Relaxed structures from a DFT study of interstitial Li at the perfect screw dislocation in InP (F-43m)

They can include metastable forms and reference structures, such as a clean host or a free molecule. Learned potentials proposed many of the starting structures, and made any amorphous part.

The defect in the dipole's cell (In288LiP288, net moment 1 μB), relaxed in r2SCAN:
577
Lattice="22.1075 -20.4519 2.0873 21.4886 20.4519 -2.0897 0 0 16.707" pbc="T T T"
In 31.321 10.64 -1.023
P 14.399 9.721 -0.802
P 28.897 9.84 -0.799
In 14.392 7.165 -0.707
P 26.489 6.431 -0.604
P 21.648 9.806 -0.57
In 16.805 10.591 -0.638
In 24.056 10.68 -0.613
P 16.805 13.147 -0.607
In 26.46 14.112 -0.64
P 19.25 6.375 -0.544
In 21.655 7.25 -0.523
P 24.051 13.238 -0.541
In 19.208 14.024 -0.51
In 19.278 3.823 -0.384
P 19.188 16.578 -0.349
In 21.585 17.464 -0.325
In 42.371 0.419 0.023
P 21.497 20.01 -0.026
In 6.023 0.5 0.107
P 26.75 -3.802 0.412
In 14.697 -3.077 0.411
P 5.917 3.039 0.416
In 29.16 -2.919 0.499
In 31.319 0.456 0.542
In 37.416 3.76 0.457
P 12.346 -4.049 0.737
P 35.017 2.856 0.658
In 8.325 3.85 0.678
In 12.284 -6.567 0.819
P 8.329 6.417 0.782
P 31.634 -7.211 0.856
In 32.554 7.218 0.913
P 10.75 9.777 1.015
P 32.549 9.782 1.028
In 10.746 7.212 1.13
P 9.837 -7.252 1.183
In 34.038 -6.38 1.237
P 30.121 6.456 1.233
In 13.176 10.579 1.249
P 34.006 -3.798 1.327
In 30.119 3.911 1.278
In 27.691 10.704 1.317
P 13.231 2.888 1.378
P 15.617 6.333 1.417
P 27.695 13.266 1.411
P 11.151 -0.615 1.521
In 18.025 7.201 1.529
In 25.277 7.285 1.487
P 18.021 9.758 1.465
P 25.278 9.842 1.462
In 20.427 10.632 1.52
In 15.588 13.992 1.472
P 4.944 -3.782 1.642
In 36.437 -3.045 1.645
In 7.342 -2.875 1.563
P 27.729 3.009 1.628
In 15.628 3.776 1.582
P 22.871 6.407 1.571
P 20.42 13.188 1.575
In 22.824 14.065 1.567
P 20.489 2.965 1.736
In 22.886 3.852 1.727
P 22.794 16.618 1.744
P 36.315 -0.499 2.042
In 13.46 0.38 2.003
In 27.696 0.448 1.974
P 18.194 -0.47 2.109
P 25.325 -0.422 2.068
In 20.582 0.42 2.057
In 38.731 0.388 2.107
In 2.385 0.458 2.082
P 7.239 -0.355 2.171
P 20.807 -17.485 2.405
In 23.207 -16.598 2.413
P 23.096 -3.839 2.39
In 18.279 -3.019 2.383
In 25.497 -2.958 2.446
P 15.881 -3.897 2.525
P 38.658 2.928 2.508
In 4.718 3.878 2.522
P 23.182 -14.043 2.564
In 18.332 -13.257 2.606
In 25.59 -13.174 2.644
In 20.735 -9.825 2.613
P 20.726 -7.267 2.558
In 23.132 -6.393 2.566
P 15.922 -14.129 2.715
P 18.327 -10.698 2.668
P 25.59 -10.613 2.671
P 28.005 -7.176 2.721
In 15.891 -6.452 2.665
P 30.456 -3.745 2.705
In 11.037 -3.02 2.697
In 27.999 -9.737 2.813
P 9.553 3.124 2.838
In 33.8 3.791 2.84
In 13.483 -9.863 2.884
P 13.487 -7.307 2.921
In 30.428 -6.323 2.901
P 33.783 6.356 2.958
In 9.486 0.589 3.088
In 31.33 10.668 3.152
P 35.293 -7.32 3.3
In 8.627 -6.331 3.316
P 11.984 6.344 3.269
In 31.212 0.661 3.384
P 31.344 3.189 3.399
In 11.988 3.773 3.391
In 28.902 7.293 3.356
P 14.388 9.749 3.381
P 28.907 9.851 3.378
P 8.664 -3.757 3.515
In 32.842 -3.027 3.498
In 14.396 7.189 3.474
In 16.801 10.599 3.54
In 26.459 14.1 3.531
P 19.243 6.356 3.635
P 26.494 6.44 3.567
P 21.646 9.794 3.607
In 24.054 10.67 3.564
P 16.797 13.157 3.573
P 24.05 13.227 3.634
P 37.691 -3.905 3.703
P 16.852 2.917 3.72
In 26.507 3.885 3.699
In 21.648 7.237 3.654
In 19.203 14.03 3.669
In 40.086 -3.021 3.84
In 3.705 -2.948 3.777
P 24.108 3.006 3.827
In 19.26 3.799 3.799
P 19.177 16.585 3.835
In 21.576 17.472 3.859
P 40.018 -0.472 4.13
P 28.971 -0.361 4.099
In 16.896 0.381 4.138
In 24.159 0.461 4.134
P 14.457 -0.489 4.25
P 3.537 -0.414 4.161
P 21.79 -0.446 4.157
In 35.279 0.392 4.243
In 42.404 0.421 4.171
In 5.909 0.457 4.247
P 21.476 20.018 4.169
P 24.425 -17.449 4.482
In 19.577 -16.646 4.518
P 19.492 -3.875 4.481
In 21.889 -2.992 4.458
In 19.518 -6.429 4.644
P 26.736 -3.785 4.583
In 14.634 -3.034 4.588
P 5.943 3.019 4.595
In 37.439 3.782 4.649
P 19.555 -14.088 4.679
P 26.802 -14.019 4.738
In 21.962 -13.211 4.659
P 21.955 -10.652 4.704
In 24.365 -9.78 4.745
P 17.114 -7.302 4.738
P 24.358 -7.22 4.675
In 29.138 -2.89 4.67
P 32.971 -0.624 4.712
In 14.714 -13.276 4.838
In 17.12 -9.857 4.771
In 26.767 -6.345 4.775
P 35.037 2.898 4.85
In 29.21 -13.169 4.924
P 14.714 -10.723 4.93
P 29.209 -10.613 4.917
P 12.193 -3.778 4.887
In 8.325 3.964 4.9
P 31.637 -7.248 5.032
In 12.23 -6.372 4.988
P 8.315 6.496 4.973
In 31.631 -9.808 5.149
In 32.547 7.227 5.091
P 10.752 9.788 5.195
P 32.547 9.79 5.2
In 10.754 7.226 5.304
P 9.832 -7.216 5.364
In 34.086 -6.567 5.394
P 30.113 6.474 5.435
P 34.149 -4.046 5.462
In 30.087 3.928 5.53
In 13.177 10.582 5.459
In 27.682 10.701 5.491
P 13.212 2.826 5.59
P 15.609 6.312 5.592
P 18.019 9.753 5.638
P 25.274 9.833 5.64
P 27.678 13.256 5.591
In 7.365 -2.921 5.715
P 22.871 6.406 5.749
In 18.018 7.193 5.704
In 25.277 7.276 5.665
In 20.427 10.631 5.695
P 20.425 13.189 5.748
In 15.587 13.986 5.663
In 22.831 14.069 5.741
P 4.953 -3.799 5.813
In 36.502 -3.08 5.811
P 27.701 3.049 5.808
In 15.613 3.747 5.77
P 20.497 2.965 5.911
In 22.896 3.852 5.903
P 22.808 16.625 5.914
In 9.461 0.552 6.041
In 27.735 0.507 6.133
P 18.197 -0.48 6.211
P 36.567 -0.54 6.2
P 25.361 -0.403 6.244
In 20.58 0.418 6.206
P 7.122 -0.415 6.299
In 38.902 0.397 6.278
In 2.378 0.457 6.297
In 13.354 0.344 6.436
In 18.267 -3.024 6.545
P 20.807 -17.487 6.578
In 23.206 -16.604 6.585
P 23.105 -3.831 6.576
In 25.504 -2.941 6.63
P 23.183 -14.049 6.739
P 20.73 -7.261 6.742
In 23.137 -6.386 6.747
P 15.872 -3.908 6.658
P 38.686 2.925 6.683
In 4.714 3.877 6.673
In 18.339 -13.247 6.787
In 25.59 -13.176 6.822
P 25.582 -10.62 6.846
In 20.74 -9.818 6.795
In 15.89 -6.462 6.825
P 30.405 -3.806 6.845
P 15.93 -14.112 6.905
P 18.331 -10.688 6.853
P 27.986 -7.207 6.89
In 13.482 -9.86 7.022
In 27.995 -9.766 6.984
P 13.477 -7.303 7.018
P 32.965 -0.631 6.959
P 9.542 2.987 6.968
In 33.751 3.785 7.024
In 30.404 -6.368 7.067
In 11.042 -3.128 7.13
P 33.767 6.352 7.133
In 31.322 10.651 7.333
In 32.837 -3.154 7.426
P 11.969 6.34 7.442
P 35.286 -7.319 7.541
In 8.606 -6.351 7.507
In 11.939 3.775 7.543
In 28.884 7.319 7.538
P 11.15 -0.613 7.612
P 31.324 3.053 7.564
P 14.399 9.72 7.559
P 28.894 9.865 7.56
P 8.614 -3.793 7.729
In 14.392 7.165 7.65
In 16.805 10.59 7.718
In 24.059 10.679 7.74
In 26.463 14.109 7.714
P 19.252 6.375 7.812
P 26.488 6.438 7.753
In 21.658 7.249 7.832
P 21.65 9.805 7.785
P 16.805 13.146 7.753
P 24.053 13.237 7.814
In 19.208 14.023 7.845
P 37.682 -3.914 7.914
In 3.721 -2.936 7.947
P 16.885 2.932 7.901
In 26.504 3.883 7.91
In 40.075 -3.026 8.032
P 24.105 3.004 8.013
In 19.281 3.823 7.973
P 19.187 16.576 8.011
In 21.584 17.463 8.031
In 35.163 0.34 8.17
P 3.625 -0.397 8.342
P 21.773 -0.434 8.339
P 28.854 -0.432 8.266
In 17.101 0.405 8.31
In 24.167 0.457 8.313
In 31.165 0.595 8.287
P 21.496 20.008 8.336
P 14.77 -0.533 8.401
P 40.007 -0.483 8.372
In 42.384 0.419 8.38
In 6.024 0.499 8.462
In 21.878 -2.982 8.635
P 24.419 -17.446 8.661
In 19.594 -16.634 8.698
P 19.477 -3.865 8.656
In 21.968 -13.21 8.834
In 19.508 -6.421 8.821
P 26.735 -3.805 8.759
In 14.699 -3.074 8.767
P 5.918 3.038 8.771
In 37.407 3.744 8.808
P 19.563 -14.082 8.856
P 26.804 -14.018 8.916
P 21.958 -10.654 8.881
In 24.366 -9.784 8.924
P 17.099 -7.29 8.918
P 24.356 -7.227 8.852
In 26.765 -6.36 8.95
In 29.149 -2.943 8.855
In 14.698 -13.258 9.018
In 17.107 -9.85 8.951
P 35 2.828 8.989
In 8.326 3.85 9.033
In 29.207 -13.148 9.135
P 14.689 -10.693 9.106
P 29.212 -10.594 9.107
P 12.348 -4.045 9.092
P 8.33 6.417 9.137
P 31.63 -7.226 9.209
In 12.286 -6.562 9.174
In 31.639 -9.792 9.332
In 32.558 7.235 9.274
P 10.75 9.779 9.372
P 32.553 9.795 9.383
P 9.839 -7.244 9.538
In 10.747 7.214 9.485
In 34.039 -6.406 9.57
P 34.024 -3.828 9.624
P 30.117 6.505 9.6
In 13.172 10.592 9.606
P 13.23 2.89 9.733
In 30.127 3.975 9.683
In 27.69 10.711 9.682
P 15.617 6.337 9.774
In 25.277 7.289 9.845
P 18.02 9.76 9.821
P 25.278 9.846 9.819
P 27.696 13.271 9.77
In 15.578 14.005 9.824
In 7.343 -2.876 9.918
P 11.15 -0.613 9.874
In 15.627 3.779 9.936
P 22.873 6.409 9.928
In 18.025 7.203 9.883
In 20.427 10.634 9.874
P 20.418 13.19 9.931
In 22.824 14.065 9.922
P 4.945 -3.784 9.997
In 36.446 -3.032 9.982
P 27.746 3.031 9.986
P 20.493 2.966 10.093
In 22.891 3.854 10.085
P 22.792 16.617 10.1
P 36.281 -0.493 10.337
P 25.373 -0.409 10.435
In 13.459 0.383 10.357
In 20.59 0.422 10.421
In 38.706 0.381 10.44
In 2.384 0.457 10.439
In 27.752 0.478 10.38
P 18.2 -0.467 10.468
P 7.239 -0.355 10.527
P 23.107 -3.833 10.745
In 18.283 -3.017 10.74
P 20.808 -17.486 10.762
In 23.208 -16.598 10.768
In 25.51 -2.949 10.807
P 23.181 -14.044 10.919
P 20.729 -7.265 10.913
In 23.135 -6.388 10.922
P 15.884 -3.894 10.88
P 38.647 2.92 10.861
In 4.718 3.879 10.877
In 18.328 -13.263 10.961
In 25.588 -13.176 10.998
P 18.327 -10.701 11.022
P 25.586 -10.616 11.025
In 20.735 -9.824 10.968
In 15.895 -6.449 11.02
P 30.436 -3.772 11.036
P 15.917 -14.14 11.065
P 27.996 -7.186 11.072
In 11.038 -3.018 11.052
In 31.392 0.565 11.13
In 13.489 -9.856 11.241
In 27.994 -9.743 11.167
P 9.553 3.126 11.193
In 33.784 3.772 11.194
P 13.49 -7.302 11.276
In 30.415 -6.338 11.252
P 33.785 6.341 11.305
In 9.486 0.59 11.443
In 31.332 10.669 11.511
P 11.984 6.348 11.624
P 35.282 -7.305 11.659
In 8.628 -6.329 11.672
In 32.835 -3.024 11.743
P 31.355 3.076 11.72
In 11.988 3.777 11.745
In 28.903 7.298 11.731
P 14.384 9.761 11.737
P 28.908 9.855 11.745
In 14.394 7.199 11.829
P 8.665 -3.755 11.87
P 26.495 6.445 11.926
In 16.798 10.608 11.893
In 24.053 10.672 11.919
P 16.789 13.167 11.925
In 26.458 14.102 11.888
P 19.242 6.357 11.988
In 21.647 7.24 12.008
P 21.645 9.796 11.961
P 24.05 13.228 11.989
In 19.196 14.036 12.022
P 37.672 -3.892 12.058
In 3.704 -2.949 12.132
P 16.852 2.918 12.072
In 26.512 3.891 12.055
In 40.071 -3.017 12.193
P 24.116 3.006 12.185
In 19.258 3.801 12.152
P 19.166 16.591 12.189
In 21.567 17.473 12.212
P 39.99 -0.469 12.476
P 3.537 -0.415 12.517
P 21.815 -0.442 12.517
P 29.156 -0.302 12.455
In 16.892 0.381 12.491
In 42.381 0.419 12.523
In 24.192 0.461 12.498
P 21.464 20.019 12.519
P 14.454 -0.488 12.603
In 35.21 0.347 12.576
In 5.908 0.458 12.602
P 32.904 -0.666 12.724
P 24.426 -17.449 12.837
P 19.5 -3.874 12.836
In 21.898 -2.989 12.814
In 19.566 -16.65 12.871
P 26.767 -3.769 12.935
In 14.633 -3.034 12.942
P 5.944 3.02 12.949
P 19.551 -14.091 13.033
In 21.959 -13.21 13.013
P 24.366 -7.213 13.028
In 19.521 -6.428 12.998
In 29.174 -2.849 13.013
In 37.417 3.764 13.006
P 26.803 -14.018 13.092
P 21.956 -10.651 13.059
In 17.12 -9.86 13.125
In 24.367 -9.774 13.099
P 17.117 -7.303 13.092
In 26.778 -6.332 13.128
In 14.714 -13.285 13.192
P 12.193 -3.778 13.242
P 35.019 2.869 13.2
In 29.211 -13.165 13.279
P 14.715 -10.73 13.283
P 29.211 -10.61 13.271
In 12.231 -6.372 13.343
In 8.326 3.966 13.254
P 8.316 6.499 13.327
P 31.638 -7.238 13.385
In 32.557 7.208 13.445
In 31.631 -9.796 13.504
P 10.751 9.796 13.55
P 32.548 9.774 13.553
P 9.833 -7.216 13.72
In 10.754 7.233 13.659
In 34.081 -6.516 13.752
P 34.108 -3.996 13.797
P 30.133 6.419 13.783
In 13.171 10.604 13.814
P 13.211 2.827 13.943
In 30.118 3.863 13.881
P 15.608 6.313 13.942
In 27.68 10.702 13.852
P 27.677 13.256 13.948
In 25.274 7.277 14.022
P 18.017 9.756 13.988
P 25.272 9.834 13.995
In 20.425 10.633 14.047
In 15.579 13.999 14.017
In 7.365 -2.921 14.069
In 15.611 3.749 14.121
P 22.868 6.406 14.102
In 18.016 7.195 14.056
P 20.422 13.192 14.099
In 22.829 14.071 14.093
P 4.953 -3.798 14.168
In 36.467 -3.056 14.165
Li 31.207 0.612 14.188
P 27.709 3.043 14.162
P 20.494 2.965 14.262
In 22.893 3.853 14.253
P 22.806 16.627 14.264
In 9.461 0.553 14.395
In 27.803 0.503 14.489
P 18.195 -0.482 14.56
P 36.507 -0.52 14.573
P 25.419 -0.403 14.603
In 20.577 0.418 14.551
In 38.853 0.385 14.626
In 2.369 0.457 14.649
P 7.122 -0.415 14.653
In 13.351 0.344 14.789
P 20.8 -17.487 14.931
In 23.201 -16.605 14.937
P 23.119 -3.827 14.93
In 18.267 -3.026 14.896
P 15.871 -3.911 15.011
In 25.525 -2.946 14.983
P 38.678 2.921 15.038
In 4.713 3.879 15.026
P 23.183 -14.048 15.092
In 18.332 -13.253 15.142
In 20.739 -9.819 15.149
P 20.734 -7.26 15.096
In 23.142 -6.384 15.101
In 25.59 -13.173 15.174
P 18.33 -10.693 15.207
P 25.586 -10.615 15.199
P 27.997 -7.196 15.243
In 15.889 -6.466 15.178
P 30.426 -3.778 15.201
P 15.924 -14.126 15.259
In 27.999 -9.756 15.336
P 9.542 2.988 15.322
In 13.48 -9.868 15.376
P 13.476 -7.31 15.371
In 30.413 -6.338 15.415
In 33.723 3.734 15.388
In 11.041 -3.129 15.483
P 33.762 6.315 15.489
P 32.982 -0.554 15.651
In 32.853 -3.073 15.801
P 11.969 6.341 15.794
P 35.274 -7.292 15.9
In 8.605 -6.352 15.862
P 31.332 2.856 15.915
In 11.939 3.775 15.896
In 28.895 7.288 15.881
P 11.148 -0.613 15.966
P 8.613 -3.794 16.083
P 37.663 -3.9 16.266
In 3.719 -2.934 16.299
P 16.883 2.931 16.252
In 26.499 3.876 16.26
In 40.06 -3.021 16.388
P 24.1 3.001 16.36
In 35.158 0.346 16.632
In 24.162 0.454 16.645
P 39.989 -0.477 16.721
P 3.622 -0.395 16.692
P 21.769 -0.437 16.68
P 28.963 -0.401 16.652
In 17.097 0.403 16.659
P 14.767 -0.536 16.752
P 24.417 -17.445 17.013
P 19.476 -3.867 17.007
In 21.878 -2.984 16.983
In 19.584 -16.638 17.051
P 19.561 -14.084 17.209
In 21.967 -13.21 17.187
P 21.96 -10.653 17.235
P 24.362 -7.225 17.207
In 19.505 -6.424 17.173
P 26.806 -14.015 17.269
In 17.101 -9.857 17.303
In 24.369 -9.782 17.277
P 17.096 -7.295 17.271
In 26.773 -6.357 17.303
In 14.688 -13.275 17.372
In 29.208 -13.143 17.488
P 14.684 -10.706 17.459
P 29.214 -10.588 17.46
In 31.64 -9.779 17.686
